First-principles data

| Formula | Symmetry | Theory | Remark | Result |
|---|---|---|---|---|
| MgS | F-43m, No. 216 | TASK | - | calculated band gap E_g 5.56 eV |
| Sr2CdO3 | Imm2, No. 44 | PBEsol | without LO-TO splitting | highest optical phonon frequency at Γ 481 cm-1 |
| ZrSi3C4 | R3m | PBEsol | without LO-TO splitting | highest optical phonon frequency at Γ 865 cm-1 |
| ordered CaSe0.8Te0.2 | Immm, No. 71 | r2SCAN | - | cell volume per atom 27.4 A^3/atom |